First-principles data

- pair of neutral Na and Ge atoms in vacuum, lowest electronic state found, relative to the separate atoms: scalar-relativistic LDA (remark: not checked against measurements) interaction energy (1 Å apart) 54.89 eV, interaction energy (1.1 Å apart) 35.10 eV, interaction energy (1.2 Å apart) 23.21 eV, interaction energy (1.3 Å apart) 15.80 eV, interaction energy (1.4 Å apart) 10.92 eV, interaction energy (1.5 Å apart) 7.489 eV
- pair of neutral C and Pt atoms in vacuum, lowest electronic state found, relative to the separate atoms: scalar-relativistic MP2 (remark: not checked against measurements) interaction energy (0.2 Å apart) 7372.3 eV, interaction energy (0.25 Å apart) 4535.1 eV, interaction energy (0.3 Å apart) 2966.8 eV, interaction energy (0.35 Å apart) 1998.6 eV, interaction energy (0.4 Å apart) 1384.4 eV, interaction energy (0.45 Å apart) 987.4 eV
- pair of neutral Y and Lu atoms in vacuum, lowest electronic state found, relative to the separate atoms: scalar-relativistic MP2 (remark: not checked against measurements) interaction energy (0.4 Å apart) 6418.5 eV, interaction energy (0.45 Å apart) 4525.1 eV, interaction energy (0.6 Å apart) 1679.1 eV, interaction energy (0.7 Å apart) 943.5 eV, interaction energy (0.8 Å apart) 563.3 eV, interaction energy (0.9 Å apart) 345.7 eV
- an isolated pair of neutral I and Os atoms, lowest electronic state found, relative to the separate atoms: scalar-relativistic LDA (remark: not checked against measurements; lacks spin-orbit coupling, which matters here) interaction energy (2 Å apart) -0.906 eV, interaction energy (2.2 Å apart) -3.123 eV, interaction energy (2.4 Å apart) -3.582 eV
- pair of neutral Fe and La atoms in vacuum, lowest electronic state found, relative to the separate atoms: scalar-relativistic CCSD(T) (remark: not checked against measurements) interaction energy (1 Å apart) 136.6 eV, interaction energy (1.1 Å apart) 80.96 eV, interaction energy (1.2 Å apart) 48.00 eV, interaction energy (1.3 Å apart) 27.96 eV, interaction energy (1.4 Å apart) 15.53 eV
- an isolated pair of neutral P and Cr atoms, lowest electronic state found, relative to the separate atoms: scalar-relativistic LDA (remark: not checked against measurements) interaction energy (0.5 Å apart) 753.9 eV, interaction energy (0.6 Å apart) 443.6 eV, interaction energy (0.7 Å apart) 277.4 eV, interaction energy (0.8 Å apart) 168.5 eV, interaction energy (0.9 Å apart) 100.3 eV, interaction energy (1 Å apart) 60.01 eV
- pair of neutral Li and In atoms in vacuum, lowest electronic state found, relative to the separate atoms: scalar-relativistic CCSD(T) (remark: not checked against measurements) interaction energy (2.4 Å apart) -0.547 eV
- pair of neutral Al and P atoms in vacuum, lowest electronic state found, relative to the separate atoms: scalar-relativistic PBE0 (remark: not checked against measurements) interaction energy (0.4 Å apart) 951.2 eV, interaction energy (0.45 Å apart) 735.7 eV, interaction energy (0.5 Å apart) 548.8 eV, interaction energy (0.6 Å apart) 308.5 eV, interaction energy (0.7 Å apart) 183.4 eV, interaction energy (0.8 Å apart) 115.3 eV
- pair of neutral Si and Pd atoms in vacuum, lowest electronic state found, relative to the separate atoms: scalar-relativistic MP2 (remark: not checked against measurements) interaction energy (0.2 Å apart) 11499.2 eV, interaction energy (0.25 Å apart) 7052.8 eV, interaction energy (0.3 Å apart) 4650.6 eV, interaction energy (0.35 Å apart) 3243.2 eV, interaction energy (0.4 Å apart) 2298.3 eV, interaction energy (0.45 Å apart) 1643.4 eV
- pair of neutral Al and Cu atoms in vacuum, lowest electronic state found, relative to the separate atoms: scalar-relativistic Hartree-Fock (remark: not checked against measurements) interaction energy (1.1 Å apart) 34.92 eV, interaction energy (1.2 Å apart) 22.67 eV, interaction energy (1.3 Å apart) 15.06 eV, interaction energy (1.4 Å apart) 10.15 eV, interaction energy (1.5 Å apart) 6.864 eV, interaction energy (1.6 Å apart) 4.615 eV
- pair of neutral Mo and Hg atoms in vacuum, lowest electronic state found, relative to the separate atoms: scalar-relativistic LDA (remark: not checked against measurements) interaction energy (0.4 Å apart) 7666.5 eV, interaction energy (0.45 Å apart) 5344.5 eV, interaction energy (0.5 Å apart) 3809.4 eV, interaction energy (0.6 Å apart) 2087.6 eV, interaction energy (0.7 Å apart) 1215.0 eV, interaction energy (0.8 Å apart) 720.0 eV
- pair of neutral Ge and Pt atoms in vacuum, lowest electronic state found, relative to the separate atoms: scalar-relativistic r²SCAN (remark: not checked against measurements; lacks spin-orbit coupling, which matters here) interaction energy (1 Å apart) 193.7 eV, interaction energy (1.1 Å apart) 120.5 eV, interaction energy (1.2 Å apart) 73.80 eV, interaction energy (1.3 Å apart) 43.92 eV, interaction energy (1.4 Å apart) 25.03 eV, interaction energy (1.5 Å apart) 13.04 eV
- pair of neutral He and Mg atoms in vacuum, lowest electronic state found, relative to the separate atoms: scalar-relativistic ωB97M-V (remark: not checked against measurements) interaction energy (1.2 Å apart) 5.150 eV, interaction energy (1.3 Å apart) 3.694 eV, interaction energy (1.4 Å apart) 2.742 eV, interaction energy (1.5 Å apart) 2.100 eV, interaction energy (1.6 Å apart) 1.650 eV, interaction energy (1.8 Å apart) 1.067 eV
- pair of neutral Se and Hg atoms in vacuum, lowest electronic state found, relative to the separate atoms: scalar-relativistic LDA (remark: not checked against measurements) interaction energy (2.4 Å apart) -1.096 eV
- pair of neutral Al and Sb atoms in vacuum, lowest electronic state found, relative to the separate atoms: scalar-relativistic PBE0 (remark: not checked against measurements) interaction energy (0.2 Å apart) 11630.8 eV, interaction energy (0.25 Å apart) 7171.2 eV, interaction energy (0.3 Å apart) 4774.0 eV, interaction energy (0.35 Å apart) 3325.2 eV, interaction energy (0.45 Å apart) 1695.0 eV, interaction energy (0.5 Å apart) 1253.0 eV
- pair of neutral Al and Tc atoms in vacuum, lowest electronic state found, relative to the separate atoms: scalar-relativistic CCSD(T) (remark: not checked against measurements; less sure, as one determinant describes the pair poorly) interaction energy (1.5 Å apart) 10.08 eV
- an isolated pair of neutral Ti and Pd atoms, lowest electronic state found, relative to the separate atoms: scalar-relativistic PBE0 (remark: not checked against measurements) interaction energy (1.2 Å apart) 41.59 eV, interaction energy (1.3 Å apart) 24.55 eV, interaction energy (1.4 Å apart) 13.85 eV, interaction energy (1.5 Å apart) 7.289 eV, interaction energy (1.6 Å apart) 3.312 eV, interaction energy (1.8 Å apart) -0.468 eV
- pair of neutral Te and Re atoms in vacuum, lowest electronic state found, relative to the separate atoms: scalar-relativistic Hartree-Fock (remark: not checked against measurements; lacks spin-orbit coupling, which matters here) interaction energy (1.8 Å apart) 11.49 eV, interaction energy (2 Å apart) 3.868 eV, interaction energy (2.2 Å apart) 0.598 eV, interaction energy (2.4 Å apart) -0.595 eV
- homonuclear pair of neutral strontium atoms in isolation, lowest electronic state found, relative to the separate atoms: scalar-relativistic r²SCAN (remark: not checked against measurements) interaction energy (3.5 Å apart) 0.293 eV, interaction energy (3.75 Å apart) 0.096 eV, interaction energy (4 Å apart) -0.090 eV
- pair of neutral Ga and Cs atoms in vacuum, lowest electronic state found, relative to the separate atoms: scalar-relativistic CCSD(T) (remark: not checked against measurements) interaction energy (1.6 Å apart) 20.82 eV, interaction energy (1.8 Å apart) 10.55 eV, interaction energy (2 Å apart) 5.358 eV, interaction energy (2.2 Å apart) 2.616 eV, interaction energy (2.4 Å apart) 1.123 eV, interaction energy (2.6 Å apart) 0.313 eV
- pair of neutral Cr and Ba atoms in vacuum, lowest electronic state found, relative to the separate atoms: scalar-relativistic r²SCAN (remark: not checked against measurements) interaction energy (0.7 Å apart) 643.1 eV, interaction energy (0.8 Å apart) 402.0 eV, interaction energy (0.9 Å apart) 252.8 eV, interaction energy (1 Å apart) 158.1 eV, interaction energy (1.1 Å apart) 102.0 eV, interaction energy (1.2 Å apart) 67.12 eV
- pair of neutral Mn and W atoms in vacuum, lowest electronic state found, relative to the separate atoms: scalar-relativistic CCSD(T) (remark: not checked against measurements; lacks spin-orbit coupling, which matters here) interaction energy (1 Å apart) 121.7 eV, interaction energy (1.1 Å apart) 70.09 eV, interaction energy (1.2 Å apart) 39.55 eV, interaction energy (1.3 Å apart) 21.39 eV, interaction energy (1.4 Å apart) 11.10 eV, interaction energy (1.6 Å apart) 2.592 eV
- an isolated pair of neutral Ni and Cs atoms, lowest electronic state found, relative to the separate atoms: scalar-relativistic LDA (remark: not checked against measurements) interaction energy (2.2 Å apart) -2.171 eV
- an isolated pair of neutral Ge and Ir atoms, lowest electronic state found, relative to the separate atoms: scalar-relativistic MP2 (remark: not checked against measurements; lacks spin-orbit coupling, which matters here) interaction energy (1.6 Å apart) 5.275 eV, interaction energy (1.8 Å apart) -1.857 eV, interaction energy (2 Å apart) -4.629 eV